Calculated properties

Rb$_3$(B$_{12}$H$_{12}$)I in R$\bar{3}$m by r2SCAN meta-GGA → shear modulus G 9.3 GPa, Young's modulus (Y) 23.1 GPa, Poisson's ratio (μ) 0.24, crystal density 2.43 g/cc, bulk modulus −V(∂P/∂V) 14.9 GPa, universal elastic anisotropy index 0.54
ScHfSi$_2$ in Amm2 by r2SCAN meta-GGA → shear modulus G 86.7 GPa, Young's modulus (Y) 213 GPa, Poisson's ratio (μ) 0.23, crystal density 6.68 g/cc, bulk modulus −V(∂P/∂V) 132 GPa, universal elastic anisotropy index 0.74
Hf$_{13}$S$_{24}$ in P$\bar{1}$ by r2SCAN meta-GGA → shear modulus G 31.9 GPa, Young's modulus (Y) 77.0 GPa, Poisson's ratio (μ) 0.21, crystal density 6.22 g/cc, bulk modulus −V(∂P/∂V) 36.9 GPa, universal elastic anisotropy index 2.2
HfTiCSe in P$\bar{6}$m2 by r2SCAN meta-GGA → shear modulus G 120 GPa, Young's modulus (Y) 290 GPa, Poisson's ratio (μ) 0.21, crystal density 8.97 g/cc, bulk modulus −V(∂P/∂V) 167 GPa, universal elastic anisotropy index 0.05
LaIr2GaSi in I4mm by r2SCAN meta-GGA → shear modulus G 87.6 GPa, Young's modulus (Y) 218 GPa, Poisson's ratio (μ) 0.24, crystal density 11.3 g/cc, bulk modulus −V(∂P/∂V) 140 GPa, universal elastic anisotropy index 0.20
Sr$_2$NiRh$_2$ in Cmce by r2SCAN meta-GGA → shear modulus G 28.5 GPa, Young's modulus (Y) 75.1 GPa, Poisson's ratio (μ) 0.32, crystal density 6.68 g/cc, bulk modulus −V(∂P/∂V) 66.5 GPa, universal elastic anisotropy index 0.39
barium peroxide in C2/c by r2SCAN meta-GGA → shear modulus G 35.4 GPa, Young's modulus (Y) 90.4 GPa, Poisson's ratio (μ) 0.28, crystal density 5.65 g/cc, bulk modulus −V(∂P/∂V) 66.5 GPa, universal elastic anisotropy index 0.26 [lab value: BaO2 (I4/mmm): bulk modulus = 105 GPa; BaO2 (tetragonal, I4/mmm): density = 5.43 g/cm³]
C2H9FeNO7P2 in P-1 by r²SCAN+U+rVV10 → shear modulus G 20.0 GPa, Young's modulus (Y) 51.3 GPa, Poisson's ratio (μ) 0.28, crystal density 2.34 g/cc, bulk modulus −V(∂P/∂V) 33.7 GPa, universal elastic anisotropy index 2.6
Y$_5$SbSe$_4$ in Immm by r²SCAN+rVV10 → shear modulus G 39.4 GPa, Young's modulus (Y) 102 GPa, Poisson's ratio (μ) 0.29, crystal density 5.90 g/cc, bulk modulus −V(∂P/∂V) 81.4 GPa, universal elastic anisotropy index 3.0
Fe$_3$Ir in P4/mmm by r2SCAN meta-GGA → shear modulus G 98.9 GPa, Young's modulus (Y) 258 GPa, Poisson's ratio (μ) 0.30, crystal density 11.8 g/cc, bulk modulus −V(∂P/∂V) 218 GPa, universal elastic anisotropy index 0.40
Ca$_3$Mg$_2$Zn$_2$ in C2/m by r2SCAN meta-GGA → shear modulus G 14.7 GPa, Young's modulus (Y) 38.2 GPa, Poisson's ratio (μ) 0.30, crystal density 2.63 g/cc, bulk modulus −V(∂P/∂V) 31.8 GPa, universal elastic anisotropy index 2.3
TaPt$_6$Ga in P4/mmm by r2SCAN meta-GGA → shear modulus G 92.9 GPa, Young's modulus (Y) 248 GPa, Poisson's ratio (μ) 0.34, crystal density 19.2 g/cc, bulk modulus −V(∂P/∂V) 253 GPa, universal elastic anisotropy index 0.20
LaTaSn in P4/nmm by r2SCAN meta-GGA → shear modulus G 38.4 GPa, Young's modulus (Y) 99.2 GPa, Poisson's ratio (μ) 0.29, crystal density 9.16 g/cc, bulk modulus −V(∂P/∂V) 79.2 GPa, universal elastic anisotropy index 2.2
SrAgScSe$_2$S in Cmcm by r2SCAN meta-GGA → shear modulus G 30.0 GPa, Young's modulus (Y) 76.5 GPa, Poisson's ratio (μ) 0.27, crystal density 5.16 g/cc, bulk modulus −V(∂P/∂V) 56.3 GPa, universal elastic anisotropy index 0.19
Hf$_6$C$_5$N in C2/m by r2SCAN meta-GGA → shear modulus G 206 GPa, Young's modulus (Y) 485 GPa, Poisson's ratio (μ) 0.18, crystal density 12.8 g/cc, bulk modulus −V(∂P/∂V) 253 GPa, universal elastic anisotropy index 0.00
Nd$_2$(C$_3$H$_2$O$_6$)$_3$·6H$_2$O in R32 by r²SCAN+rVV10 → shear modulus G 14.8 GPa, Young's modulus (Y) 39.5 GPa, Poisson's ratio (μ) 0.33, crystal density 2.37 g/cc, bulk modulus −V(∂P/∂V) 38.2 GPa, universal elastic anisotropy index 2.1
CuAlCr$_4$S$_8$ in F$\bar{4}$3m by r2SCAN meta-GGA → shear modulus G 47.8 GPa, Young's modulus (Y) 123 GPa, Poisson's ratio (μ) 0.29, crystal density 3.76 g/cc, bulk modulus −V(∂P/∂V) 98.3 GPa, universal elastic anisotropy index 0.09
Ba3Pd2In9 in Immm by r2SCAN meta-GGA → shear modulus G 26.2 GPa, Young's modulus (Y) 65.2 GPa, Poisson's ratio (μ) 0.25, crystal density 7.13 g/cc, bulk modulus −V(∂P/∂V) 41.1 GPa, universal elastic anisotropy index 0.28
Ti$_4$Ni$_2$In$_5$ in P2/m by r2SCAN meta-GGA → shear modulus G 62.5 GPa, Young's modulus (Y) 156 GPa, Poisson's ratio (μ) 0.25, crystal density 7.40 g/cc, bulk modulus −V(∂P/∂V) 103 GPa, universal elastic anisotropy index 0.10
vanadium tetraphosphide in C2/c by r2SCAN meta-GGA → shear modulus G 61.7 GPa, Young's modulus (Y) 148 GPa, Poisson's ratio (μ) 0.20, crystal density 3.51 g/cc, bulk modulus −V(∂P/∂V) 78.3 GPa, universal elastic anisotropy index 3.0
TaCoAu in Cmcm by r2SCAN meta-GGA → shear modulus G 73.8 GPa, Young's modulus (Y) 196 GPa, Poisson's ratio (μ) 0.33, crystal density 15.9 g/cc, bulk modulus −V(∂P/∂V) 193 GPa, universal elastic anisotropy index 0.22
TiCu$_3$Ga in Cmcm by r2SCAN meta-GGA → shear modulus G 52.4 GPa, Young's modulus (Y) 141 GPa, Poisson's ratio (μ) 0.34, crystal density 7.91 g/cc, bulk modulus −V(∂P/∂V) 150 GPa, universal elastic anisotropy index 4.0
Ti$_3$RhPtIn$_3$ in P$\bar{6}$ by r2SCAN meta-GGA → shear modulus G 60.0 GPa, Young's modulus (Y) 157 GPa, Poisson's ratio (μ) 0.30, crystal density 9.15 g/cc, bulk modulus −V(∂P/∂V) 133 GPa, universal elastic anisotropy index 0.04
Ca$_2$YSn$_9$ in P4/mmm by r2SCAN meta-GGA → shear modulus G 25.9 GPa, Young's modulus (Y) 66.9 GPa, Poisson's ratio (μ) 0.29, crystal density 6.52 g/cc, bulk modulus −V(∂P/∂V) 54.1 GPa, universal elastic anisotropy index 0.26
Hf$_6$ZnAs$_2$ in P$\bar{6}$2m by r2SCAN meta-GGA → shear modulus G 80.9 GPa, Young's modulus (Y) 203 GPa, Poisson's ratio (μ) 0.26, crystal density 12.4 g/cc, bulk modulus −V(∂P/∂V) 138 GPa, universal elastic anisotropy index 0.15
CoGa4 in R-3m by r2SCAN meta-GGA → shear modulus G 44.6 GPa, Young's modulus (Y) 112 GPa, Poisson's ratio (μ) 0.26, crystal density 6.78 g/cc, bulk modulus −V(∂P/∂V) 77.9 GPa, universal elastic anisotropy index 1.2
Co$_3$Ir$_2$Pt$_2$ in C2/m by r2SCAN meta-GGA → shear modulus G 111 GPa, Young's modulus (Y) 289 GPa, Poisson's ratio (μ) 0.31, crystal density 16.9 g/cc, bulk modulus −V(∂P/∂V) 249 GPa, universal elastic anisotropy index 0.97
SmAgSi in P$\bar{6}$2m by r2SCAN meta-GGA → shear modulus G 52.4 GPa, Young's modulus (Y) 132 GPa, Poisson's ratio (μ) 0.25, crystal density 7.58 g/cc, bulk modulus −V(∂P/∂V) 89.1 GPa, universal elastic anisotropy index 0.23
CdPd$_3$O$_4$ in Pm$\bar{3}$n by r2SCAN meta-GGA → shear modulus G 47.0 GPa, Young's modulus (Y) 130 GPa, Poisson's ratio (μ) 0.39, crystal density 8.62 g/cc, bulk modulus −V(∂P/∂V) 193 GPa, universal elastic anisotropy index 0.54
Ba$_2$Au$_7$Ge in P$\bar{4}$m2 by r2SCAN meta-GGA → shear modulus G 9.9 GPa, Young's modulus (Y) 28.4 GPa, Poisson's ratio (μ) 0.44, crystal density 11.7 g/cc, bulk modulus −V(∂P/∂V) 73.1 GPa, universal elastic anisotropy index 2.0
CaRuAsF in P4/nmm by r2SCAN meta-GGA → shear modulus G 45.5 GPa, Young's modulus (Y) 117 GPa, Poisson's ratio (μ) 0.28, crystal density 5.88 g/cc, bulk modulus −V(∂P/∂V) 86.4 GPa, universal elastic anisotropy index 0.58
SrAl$_2$(P$_2$O$_7$)$_2$ in P$\bar{1}$ by r2SCAN meta-GGA → shear modulus G 59.6 GPa, Young's modulus (Y) 147 GPa, Poisson's ratio (μ) 0.24, crystal density 3.39 g/cc, bulk modulus −V(∂P/∂V) 87.6 GPa, universal elastic anisotropy index 0.97